DFT results

PBEsol run on NiCuGa (Amm2) finished: cell volume per atom = 13.8 Å^3/atom